Relaxed structures from a DFT study of Ni(CH2CHCH2)2 adsorbed on Ni-terminated δ-Ni2Si(100) (axes b < a < c) precovered with 4.8 I per nm²

They can include metastable forms and reference structures, such as a clean host or a free molecule. Learned potentials proposed many of the starting structures, and made any amorphous part.

A slab (C6H10I5Ni49Si24), relaxed in rev-vdW-DF2 with the first 32 atoms held:
94
Lattice="10.2355 0 0 -0.551 10.2207 0 0 0 27.5" pbc="T T F"
Ni 0.311 1.679 6
Ni 7.85 4.234 6
Ni 5.154 6.789 6
Ni 2.457 9.344 6
Ni 4.737 0.949 6.646
Ni 2.041 3.504 6.646
Ni 9.58 6.059 6.646
Ni 6.883 8.614 6.646
Si 9.008 0.055 6.872
Si 6.311 2.61 6.872
Si 3.615 5.165 6.872
Si 0.918 7.72 6.872
Si 2.542 1.332 7.232
Si -0.155 3.887 7.232
Si 7.384 6.443 7.232
Si 4.687 8.998 7.232
Ni 8.507 2.226 7.459
Ni 5.81 4.782 7.459
Ni 3.114 7.337 7.459
Ni 0.417 9.892 7.459
Ni 6.777 0.401 8.104
Ni 4.081 2.956 8.104
Ni 1.384 5.511 8.104
Ni 8.923 8.067 8.104
Ni 0.762 2.154 8.508
Ni 8.3 4.709 8.508
Ni 5.604 7.264 8.508
Ni 2.907 9.819 8.508
Ni 9.268 0.329 9.154
Ni 6.571 2.884 9.154
Ni 3.874 5.439 9.154
Ni 1.178 7.994 9.154
Si 5.004 1.213 9.32
Si 2.297 3.773 9.255
Si 9.832 6.342 9.302
Si 7.14 8.894 9.343
Si 3.367 7.599 9.725
Si 8.745 2.481 9.773
Si 6.043 5.057 9.754
Si 0.677 10.13 9.762
Ni 2.801 1.587 9.87
Ni 0.092 4.156 9.856
Ni 7.624 6.719 9.917
Ni 4.926 9.251 9.939
Ni 7.226 0.843 10.588
Ni 4.53 3.417 10.6
Ni 1.829 6.017 10.584
Ni 9.374 8.546 10.636
Ni 0.304 1.637 11.03
Ni 7.833 4.276 11.025
Ni 5.104 6.794 11.1
Ni 2.468 9.244 11.13
Ni 1.988 3.451 11.452
Ni 9.553 6.034 11.526
Ni 4.698 0.919 11.561
Ni 6.838 8.626 11.595
Si 6.283 2.597 11.915
Si 3.546 5.083 11.939
Si 2.446 1.235 12.109
Si 10.005 3.857 12.12
Si 0.865 7.648 12.07
Si 8.418 10.201 12.074
Si 7.347 6.414 12.201
Ni 8.494 2.201 12.346
Si 4.661 8.959 12.258
Ni 5.74 4.739 12.425
Ni 0.381 9.842 12.53
Ni 3.108 7.205 12.616
Ni 1.301 5.352 12.942
Ni 3.85 2.846 13.022
Ni 8.849 7.95 13.003
Ni 6.7 0.506 13.071
Ni 5.671 7.442 13.738
C 2.063 7.063 14.349
H 1.317 6.289 14.623
H 1.703 8.076 14.551
I 4.835 1.166 14.694
I 1.924 3.593 14.674
C 3.383 6.752 14.747
I 8.368 1.849 14.822
I 6.269 4.889 14.874
H 3.62 5.697 14.905
C 9.122 7.308 14.938
I 1.371 0.078 14.988
C 8.217 8.368 14.957
H 8.628 9.38 15.033
H 8.785 6.279 15.087
H -0.085 7.53 15.203
C 6.8 8.252 15.248
C 4.308 7.694 15.263
H 3.972 8.734 15.309
H 6.344 9.222 15.479
H 6.64 7.538 16.059
H 4.825 7.356 16.161

A slab (C6H10I5Ni49Si24), relaxed in rev-vdW-DF2 with the first 32 atoms held:
94
Lattice="10.2355 0 0 -0.551 10.2207 0 0 0 27.5" pbc="T T F"
Ni 0.311 1.679 6
Ni 7.85 4.234 6
Ni 5.154 6.789 6
Ni 2.457 9.344 6
Ni 4.737 0.949 6.646
Ni 2.041 3.504 6.646
Ni 9.58 6.059 6.646
Ni 6.883 8.614 6.646
Si 9.008 0.055 6.872
Si 6.311 2.61 6.872
Si 3.615 5.165 6.872
Si 0.918 7.72 6.872
Si 2.542 1.332 7.232
Si -0.155 3.887 7.232
Si 7.384 6.443 7.232
Si 4.687 8.998 7.232
Ni 8.507 2.226 7.459
Ni 5.81 4.782 7.459
Ni 3.114 7.337 7.459
Ni 0.417 9.892 7.459
Ni 6.777 0.401 8.104
Ni 4.081 2.956 8.104
Ni 1.384 5.511 8.104
Ni 8.923 8.067 8.104
Ni 0.762 2.154 8.508
Ni 8.3 4.709 8.508
Ni 5.604 7.264 8.508
Ni 2.907 9.819 8.508
Ni 9.268 0.329 9.154
Ni 6.571 2.884 9.154
Ni 3.874 5.439 9.154
Ni 1.178 7.994 9.154
Si 4.988 1.223 9.307
Si 2.297 3.776 9.316
Si 9.841 6.331 9.314
Si 7.141 8.881 9.283
Si 8.741 2.473 9.778
Si 6.061 5.046 9.766
Si 3.342 7.582 9.784
Si 0.658 10.144 9.776
Ni 2.784 1.595 9.907
Ni 0.094 4.15 9.892
Ni 7.638 6.701 9.904
Ni 4.919 9.249 9.866
Ni 7.166 0.814 10.557
Ni 4.529 3.437 10.56
Ni 1.814 5.99 10.622
Ni 9.386 8.502 10.592
Ni 0.377 1.728 11.033
Ni 2.478 9.361 11.031
Ni 7.853 4.265 11.067
Ni 5.146 6.777 11.072
Ni 9.588 6.009 11.55
Ni 6.831 8.582 11.495
Ni 4.701 0.943 11.552
Ni 2.024 3.526 11.57
Si 6.255 2.571 12.009
Si 3.582 5.129 12.041
Si 8.42 10.177 11.958
Si 0.833 7.673 12.133
Ni 8.468 2.15 12.194
Si -0.188 3.834 12.218
Si 7.383 6.43 12.212
Si 4.649 8.996 12.159
Si 2.551 1.38 12.254
Ni 3.087 7.335 12.43
Ni 0.408 9.892 12.365
Ni 5.82 4.788 12.467
Ni 8.854 8.032 12.949
Ni 6.729 0.359 13.005
Ni 4.1 2.989 12.972
Ni 1.364 5.501 13.103
H 8.879 0.298 14.459
H 6.051 8.509 14.576
C 5.506 9.454 14.594
I 1.798 0.507 14.715
C 8.022 0.924 14.716
H 8.242 1.97 14.942
I 5.352 4.085 14.925
I 0.02 4.188 14.895
I 2.654 6.965 14.901
H 4.452 9.368 14.872
C 6.687 0.463 15.017
H 6.01 1.247 15.37
I 8.641 7.863 15.475
Ni 7.512 9.95 16.483
H 7.341 2.16 17.484
C 7.365 1.111 17.785
H 6.402 0.673 18.07
C 8.572 0.52 18.212
H 9.504 1.093 18.198
C 8.045 9.332 18.326
H 8.991 8.811 18.472
H 7.147 8.789 18.639

A slab (C6H10I5Ni49Si24), relaxed in rev-vdW-DF2 with the first 32 atoms held:
94
Lattice="10.2355 0 0 -0.551 10.2207 0 0 0 27.5" pbc="T T F"
Ni 0.311 1.679 6
Ni 7.85 4.234 6
Ni 5.154 6.789 6
Ni 2.457 9.344 6
Ni 4.737 0.949 6.646
Ni 2.041 3.504 6.646
Ni 9.58 6.059 6.646
Ni 6.883 8.614 6.646
Si 9.008 0.055 6.872
Si 6.311 2.61 6.872
Si 3.615 5.165 6.872
Si 0.918 7.72 6.872
Si 2.542 1.332 7.232
Si -0.155 3.887 7.232
Si 7.384 6.443 7.232
Si 4.687 8.998 7.232
Ni 8.507 2.226 7.459
Ni 5.81 4.782 7.459
Ni 3.114 7.337 7.459
Ni 0.417 9.892 7.459
Ni 6.777 0.401 8.104
Ni 4.081 2.956 8.104
Ni 1.384 5.511 8.104
Ni 8.923 8.067 8.104
Ni 0.762 2.154 8.508
Ni 8.3 4.709 8.508
Ni 5.604 7.264 8.508
Ni 2.907 9.819 8.508
Ni 9.268 0.329 9.154
Ni 6.571 2.884 9.154
Ni 3.874 5.439 9.154
Ni 1.178 7.994 9.154
Si 4.995 1.208 9.284
Si 2.3 3.773 9.281
Si 9.836 6.338 9.322
Si 7.139 8.889 9.336
Si 3.359 7.586 9.738
Si 8.744 2.487 9.766
Si 6.042 5.064 9.768
Si 0.67 10.126 9.788
Ni 2.794 1.582 9.884
Ni 0.103 4.159 9.875
Ni 7.621 6.715 9.916
Ni 4.927 9.237 9.924
Ni 7.211 0.84 10.577
Ni 4.5 3.46 10.569
Ni 1.848 5.995 10.633
Ni 9.362 8.507 10.6
Ni 0.326 1.699 11
Ni 7.86 4.293 11.014
Ni 5.094 6.812 11.118
Ni 2.482 9.254 11.105
Ni 4.699 0.882 11.497
Ni 2.026 3.448 11.501
Ni 9.571 6.027 11.553
Ni 6.837 8.646 11.594
Si 6.263 2.612 11.866
Si 8.96 -0.001 11.997
Si 3.538 5.066 12.093
Si 0.874 7.64 12.115
Si 2.491 1.298 12.185
Si -0.193 3.829 12.157
Si 7.38 6.439 12.213
Ni 8.48 2.2 12.296
Si 4.666 8.98 12.265
Ni 0.372 9.857 12.348
Ni 5.769 4.765 12.393
Ni 3.101 7.246 12.636
Ni 4.075 2.833 12.917
Ni 1.308 5.308 12.981
Ni 8.875 8.007 12.986
Ni 6.597 0.594 13.095
Ni 5.801 7.534 13.762
C 2.204 7.414 14.435
H 2.031 8.482 14.595
I 1.37 0.497 14.692
H 1.357 6.766 14.66
I 4.799 1.394 14.849
I 8.258 1.884 14.753
I 6.437 5.031 14.815
C 3.453 6.885 14.803
C 8.3 8.566 14.923
H 8.657 9.599 14.914
H 3.539 5.805 14.957
C 9.259 7.559 14.952
I 0.959 4.214 15.207
H 8.998 6.522 15.177
H 0.04 7.867 15.172
C 4.489 7.717 15.31
C 6.903 8.394 15.266
H 4.231 8.777 15.413
H 6.411 9.344 15.501
H 6.796 7.678 16.084
H 4.987 7.303 16.187

A slab (C6H10I5Ni49Si24), relaxed in rev-vdW-DF2 with the first 32 atoms held:
94
Lattice="10.2355 0 0 -0.551 10.2207 0 0 0 27.5" pbc="T T F"
Ni 0.311 1.679 6
Ni 7.85 4.234 6
Ni 5.154 6.789 6
Ni 2.457 9.344 6
Ni 4.737 0.949 6.646
Ni 2.041 3.504 6.646
Ni 9.58 6.059 6.646
Ni 6.883 8.614 6.646
Si 9.008 0.055 6.872
Si 6.311 2.61 6.872
Si 3.615 5.165 6.872
Si 0.918 7.72 6.872
Si 2.542 1.332 7.232
Si -0.155 3.887 7.232
Si 7.384 6.443 7.232
Si 4.687 8.998 7.232
Ni 8.507 2.226 7.459
Ni 5.81 4.782 7.459
Ni 3.114 7.337 7.459
Ni 0.417 9.892 7.459
Ni 6.777 0.401 8.104
Ni 4.081 2.956 8.104
Ni 1.384 5.511 8.104
Ni 8.923 8.067 8.104
Ni 0.762 2.154 8.508
Ni 8.3 4.709 8.508
Ni 5.604 7.264 8.508
Ni 2.907 9.819 8.508
Ni 9.268 0.329 9.154
Ni 6.571 2.884 9.154
Ni 3.874 5.439 9.154
Ni 1.178 7.994 9.154
Si 4.999 1.226 9.294
Si 2.306 3.783 9.289
Si 9.847 6.344 9.335
Si 7.143 8.888 9.287
Si 8.741 2.498 9.748
Si 6.054 5.048 9.729
Si 3.361 7.583 9.727
Si 0.671 10.139 9.777
Ni 2.802 1.598 9.878
Ni 0.101 4.168 9.867
Ni 7.629 6.702 9.89
Ni 4.931 9.256 9.877
Ni 7.196 0.891 10.617
Ni 4.535 3.491 10.632
Ni 9.384 8.493 10.592
Ni 1.875 5.987 10.687
Ni 0.281 1.682 11.04
Ni 7.798 4.218 11.081
Ni 5.09 6.72 11.097
Ni 2.437 9.241 11.094
Ni 4.698 0.888 11.508
Ni 1.997 3.448 11.498
Ni 6.825 8.597 11.504
Ni 9.54 6.037 11.588
Si 8.96 0.022 11.896
Si 6.227 2.581 12.013
Si 2.464 1.269 12.141
Si 9.995 3.817 12.092
Si 7.323 6.405 12.146
Si 0.868 7.609 12.12
Si 4.586 8.878 12.124
Si 3.529 5.027 12.16
Ni 0.373 9.839 12.372
Ni 8.432 2.164 12.467
Ni 5.778 4.777 12.628
Ni 3.081 7.227 12.652
Ni 3.977 2.815 12.988
Ni 6.596 0.225 13.093
Ni 1.246 5.316 13.082
Ni 8.784 8.103 13.053
C 6.583 4.738 14.48
Ni 3.548 4.998 14.504
H 7.514 5.315 14.493
H 0.785 3.286 14.57
H 6.761 3.667 14.603
H 9.371 5.106 14.596
I 4.659 1.093 14.72
I 6.862 8.513 14.678
C 0.176 5.343 14.812
I 0.156 9.422 14.825
I 8.562 1.935 14.946
C 1.078 4.268 14.959
I 3.127 7.54 15.129
C 5.583 5.281 15.342
H 0.345 6.273 15.362
H 5.609 6.356 15.51
C 2.217 4.256 15.831
H 2.542 3.254 16.128
C 4.719 4.531 16.143
H 4.855 3.452 16.22
H 2.17 4.962 16.665
H 4.282 5.022 17.012

A slab (C6H10I5Ni49Si24), relaxed in rev-vdW-DF2 with the first 32 atoms held:
94
Lattice="10.2355 0 0 -0.551 10.2207 0 0 0 27.5" pbc="T T F"
Ni 0.311 1.679 6
Ni 7.85 4.234 6
Ni 5.154 6.789 6
Ni 2.457 9.344 6
Ni 4.737 0.949 6.646
Ni 2.041 3.504 6.646
Ni 9.58 6.059 6.646
Ni 6.883 8.614 6.646
Si 9.008 0.055 6.872
Si 6.311 2.61 6.872
Si 3.615 5.165 6.872
Si 0.918 7.72 6.872
Si 2.542 1.332 7.232
Si -0.155 3.887 7.232
Si 7.384 6.443 7.232
Si 4.687 8.998 7.232
Ni 8.507 2.226 7.459
Ni 5.81 4.782 7.459
Ni 3.114 7.337 7.459
Ni 0.417 9.892 7.459
Ni 6.777 0.401 8.104
Ni 4.081 2.956 8.104
Ni 1.384 5.511 8.104
Ni 8.923 8.067 8.104
Ni 0.762 2.154 8.508
Ni 8.3 4.709 8.508
Ni 5.604 7.264 8.508
Ni 2.907 9.819 8.508
Ni 9.268 0.329 9.154
Ni 6.571 2.884 9.154
Ni 3.874 5.439 9.154
Ni 1.178 7.994 9.154
Si 5.001 1.213 9.308
Si 2.298 3.769 9.305
Si 9.82 6.329 9.305
Si 7.142 8.889 9.338
Si 3.356 7.596 9.722
Si 8.747 2.476 9.773
Si 6.038 5.05 9.787
Si 0.671 10.149 9.776
Ni 2.798 1.59 9.905
Ni 0.091 4.146 9.886
Ni 7.612 6.707 9.934
Ni 4.945 9.251 9.912
Ni 7.237 0.864 10.61
Ni 4.521 3.389 10.574
Ni 1.819 5.966 10.588
Ni 9.344 8.547 10.575
Ni 0.326 1.704 11.028
Ni 7.884 4.252 11.009
Ni 2.516 9.328 11.044
Ni 5.094 6.866 11.077
Ni 4.767 0.88 11.546
Ni 2.016 3.483 11.546
Ni 9.527 6.039 11.547
Ni 6.855 8.624 11.6
Si 0.846 7.672 11.886
Si 6.265 2.567 12.032
Si 3.567 5.118 11.954
Si 8.977 0.015 12.078
Si 2.598 1.343 12.219
Si -0.172 3.884 12.191
Ni 5.78 4.768 12.272
Si 7.368 6.474 12.283
Si 4.646 8.945 12.257
Ni 0.428 9.89 12.336
Ni 8.506 2.235 12.412
Ni 2.994 7.289 12.545
Ni 4.104 2.902 12.952
Ni 1.296 5.455 13.026
Ni 8.915 8.092 12.998
Ni 6.802 0.465 13.095
Ni 1.049 7.935 14.156
H 3.791 6.872 14.522
I 6.38 5.449 14.648
C 2.697 6.739 14.61
I 1.649 0.255 14.716
H 3.196 4.669 14.681
C 2.342 5.342 14.764
H 7.229 8.102 14.827
I 8.212 1.962 14.882
C 1.103 4.702 14.93
C 8.273 8.402 14.864
I 4.937 9.429 14.881
H 1.137 3.615 15.049
H 8.959 6.369 15.001
C 9.22 7.408 15.222
H 8.447 9.422 15.22
H 0.204 5.174 15.319
I 4.293 2.595 15.446
H 2.359 7.484 15.382
C 0.139 7.641 15.997
H 0.634 6.787 16.463
H 0.192 8.563 16.578

A slab (C6H10I5Ni49Si24), relaxed in rev-vdW-DF2 with the first 32 atoms held:
94
Lattice="10.2355 0 0 -0.551 10.2207 0 0 0 27.5" pbc="T T F"
Ni 0.311 1.679 6
Ni 7.85 4.234 6
Ni 5.154 6.789 6
Ni 2.457 9.344 6
Ni 4.737 0.949 6.646
Ni 2.041 3.504 6.646
Ni 9.58 6.059 6.646
Ni 6.883 8.614 6.646
Si 9.008 0.055 6.872
Si 6.311 2.61 6.872
Si 3.615 5.165 6.872
Si 0.918 7.72 6.872
Si 2.542 1.332 7.232
Si -0.155 3.887 7.232
Si 7.384 6.443 7.232
Si 4.687 8.998 7.232
Ni 8.507 2.226 7.459
Ni 5.81 4.782 7.459
Ni 3.114 7.337 7.459
Ni 0.417 9.892 7.459
Ni 6.777 0.401 8.104
Ni 4.081 2.956 8.104
Ni 1.384 5.511 8.104
Ni 8.923 8.067 8.104
Ni 0.762 2.154 8.508
Ni 8.3 4.709 8.508
Ni 5.604 7.264 8.508
Ni 2.907 9.819 8.508
Ni 9.268 0.329 9.154
Ni 6.571 2.884 9.154
Ni 3.874 5.439 9.154
Ni 1.178 7.994 9.154
Si 4.998 1.22 9.331
Si 2.296 3.773 9.272
Si 9.837 6.333 9.329
Si 7.138 8.884 9.332
Si 8.749 2.48 9.78
Si 6.05 5.035 9.778
Si 3.355 7.588 9.778
Si 0.657 10.148 9.78
Ni 2.79 1.587 9.897
Ni 0.085 4.148 9.896
Ni 7.631 6.698 9.918
Ni 4.928 9.258 9.92
Ni 7.212 0.876 10.572
Ni 4.54 3.407 10.577
Ni 1.81 5.992 10.573
Ni 9.372 8.527 10.57
Ni 7.866 4.235 11.028
Ni 5.206 6.841 11.009
Ni 2.458 9.358 11.027
Ni 0.286 1.655 11.088
Ni 1.992 3.455 11.456
Ni 4.703 0.913 11.582
Ni 9.548 6.023 11.578
Ni 6.868 8.599 11.59
Si 3.572 5.116 11.976
Si 6.213 2.543 12.104
Si 0.858 7.621 12.095
Si 8.402 10.219 12.066
Si 2.514 1.27 12.203
Si 10.02 3.857 12.205
Ni 5.783 4.754 12.333
Si 7.387 6.458 12.27
Ni 3.088 7.302 12.326
Si 4.702 8.999 12.274
Ni 8.468 2.212 12.439
Ni 0.405 9.855 12.436
Ni 3.93 2.938 12.942
Ni 1.376 5.358 12.941
Ni 6.763 0.402 12.993
Ni 8.928 8.054 12.992
I 6.626 5.469 14.666
I 3.76 8.136 14.66
I 2.367 3.833 14.767
I 7.809 1.679 14.905
I -0.099 9.184 14.9
H 3.469 1.122 15.803
H 4.782 3.352 16.537
C 3.382 0.958 16.882
H 0.298 4.036 16.971
H 2.419 10.211 17.171
H 0.009 1.603 17.257
Ni 2.542 2.705 17.538
C 4.563 3.009 17.552
C 4.199 1.664 17.792
C 0.769 3.551 17.832
C 0.64 2.15 17.96
H 5.041 3.581 18.348
H 1.956 5.307 18.299
C 1.758 4.264 18.553
H 4.301 1.269 18.811
H 0.809 1.659 18.925
H 2.018 3.974 19.576

A slab (C6H10I5Ni49Si24), relaxed in rev-vdW-DF2 with the first 32 atoms held:
94
Lattice="10.2355 0 0 -0.551 10.2207 0 0 0 27.5" pbc="T T F"
Ni 0.311 1.679 6
Ni 7.85 4.234 6
Ni 5.154 6.789 6
Ni 2.457 9.344 6
Ni 4.737 0.949 6.646
Ni 2.041 3.504 6.646
Ni 9.58 6.059 6.646
Ni 6.883 8.614 6.646
Si 9.008 0.055 6.872
Si 6.311 2.61 6.872
Si 3.615 5.165 6.872
Si 0.918 7.72 6.872
Si 2.542 1.332 7.232
Si -0.155 3.887 7.232
Si 7.384 6.443 7.232
Si 4.687 8.998 7.232
Ni 8.507 2.226 7.459
Ni 5.81 4.782 7.459
Ni 3.114 7.337 7.459
Ni 0.417 9.892 7.459
Ni 6.777 0.401 8.104
Ni 4.081 2.956 8.104
Ni 1.384 5.511 8.104
Ni 8.923 8.067 8.104
Ni 0.762 2.154 8.508
Ni 8.3 4.709 8.508
Ni 5.604 7.264 8.508
Ni 2.907 9.819 8.508
Ni 9.268 0.329 9.154
Ni 6.571 2.884 9.154
Ni 3.874 5.439 9.154
Ni 1.178 7.994 9.154
Si 2.303 3.778 9.294
Si 9.84 6.338 9.292
Si 7.145 8.88 9.298
Si 4.99 1.227 9.351
Si 8.749 2.491 9.718
Si 3.36 7.593 9.746
Si 6.046 5.017 9.763
Si 0.653 10.151 9.775
Ni 2.781 1.595 9.931
Ni 0.1 4.168 9.875
Ni 7.626 6.686 9.892
Ni 4.938 9.264 9.884
Ni 7.234 0.864 10.585
Ni 9.35 8.508 10.564
Ni 4.517 3.415 10.654
Ni 1.846 6.026 10.659
Ni 0.242 1.752 11.048
Ni 7.876 4.211 11.042
Ni 5.144 6.741 11.053
Ni 2.497 9.333 11.067
Ni 2.015 3.547 11.514
Ni 9.582 6.073 11.528
Ni 6.864 8.52 11.521
Ni 4.696 0.961 11.603
Si 6.324 2.553 11.974
Si 0.907 7.724 12.042
Si 8.389 10.218 11.982
Si 9.963 3.899 12.131
Si 3.569 5.109 12.077
Si 4.63 8.867 12.108
Si 2.45 1.36 12.215
Si 7.382 6.351 12.193
Ni 0.373 9.927 12.23
Ni 5.777 4.684 12.422
Ni 8.466 2.149 12.58
Ni 3.087 7.269 12.555
Ni 6.681 0.198 12.958
Ni 8.907 8.05 12.975
Ni 1.247 5.385 13.104
Ni 3.922 2.952 13.202
Ni 0.923 2.605 13.565
I 4.756 0.786 14.496
C 8.095 2.076 14.551
I 6.928 5.35 14.63
H 7.342 2.845 14.733
H 2.046 5.064 14.666
I 7.186 8.859 14.705
H 7.778 1.103 14.912
C 1.708 4.002 14.85
H 4.2 4.97 14.929
I -0.024 6.936 14.862
H 0.073 0.476 15.017
C 9.414 2.436 15.002
C 4.169 3.886 15.031
I 3.603 7.546 15.024
C 0.235 1.539 15.213
C 2.92 3.286 15.165
H 9.501 3.471 15.349
H 5.032 3.421 15.504
H 0.958 4.025 15.648
H 2.836 2.332 15.692
H 0.985 1.76 15.974

A slab (I5Ni48Si24), relaxed in rev-vdW-DF2 with the first 32 atoms held:
77
Lattice="10.2355 0 0 -0.551 10.2207 0 0 0 27.5" pbc="T T F"
Ni 0.311 1.679 6
Ni 7.85 4.234 6
Ni 5.154 6.789 6
Ni 2.457 9.344 6
Ni 4.737 0.949 6.646
Ni 2.041 3.504 6.646
Ni 9.58 6.059 6.646
Ni 6.883 8.614 6.646
Si 9.008 0.055 6.872
Si 6.311 2.61 6.872
Si 3.615 5.165 6.872
Si 0.918 7.72 6.872
Si 2.542 1.332 7.232
Si -0.155 3.887 7.232
Si 7.384 6.443 7.232
Si 4.687 8.998 7.232
Ni 8.507 2.226 7.459
Ni 5.81 4.782 7.459
Ni 3.114 7.337 7.459
Ni 0.417 9.892 7.459
Ni 6.777 0.401 8.104
Ni 4.081 2.956 8.104
Ni 1.384 5.511 8.104
Ni 8.923 8.067 8.104
Ni 0.762 2.154 8.508
Ni 8.3 4.709 8.508
Ni 5.604 7.264 8.508
Ni 2.907 9.819 8.508
Ni 9.268 0.329 9.154
Ni 6.571 2.884 9.154
Ni 3.874 5.439 9.154
Ni 1.178 7.994 9.154
Si 4.992 1.221 9.283
Si 2.293 3.777 9.323
Si 9.84 6.328 9.343
Si 7.144 8.886 9.306
Si 8.743 2.479 9.765
Si 6.054 5.033 9.768
Si 3.355 7.592 9.776
Si 0.652 10.145 9.766
Ni 2.78 1.582 9.894
Ni 0.088 4.145 9.928
Ni 7.632 6.709 9.91
Ni 4.941 9.258 9.881
Ni 4.49 3.387 10.541
Ni 7.205 0.883 10.621
Ni 1.841 5.972 10.569
Ni 9.379 8.525 10.609
Ni 0.33 1.703 11.02
Ni 7.931 4.27 11.021
Ni 5.171 6.835 11.054
Ni 2.425 9.33 11.071
Ni 4.696 0.896 11.489
Ni 6.87 8.63 11.535
Ni 2.007 3.483 11.569
Ni 9.563 6.062 11.611
Si 8.975 0.046 11.974
Si 6.253 2.553 12.018
Si 3.574 5.078 12.068
Si 0.853 7.663 12.094
Si 4.606 8.943 12.149
Si 2.478 1.335 12.193
Ni 5.806 4.756 12.186
Si 7.385 6.424 12.212
Si -0.145 3.907 12.289
Ni 8.466 2.205 12.35
Ni 3.091 7.298 12.417
Ni 0.388 9.888 12.424
Ni 4.064 2.866 12.925
Ni 1.386 5.51 12.989
Ni 6.6 0.29 13.071
Ni 8.818 8.109 13.104
I 9.18 3.005 14.683
I 6.823 8.597 14.697
I 5.014 1.516 14.816
I 2.854 6.416 14.857
I 0.255 9.381 14.866
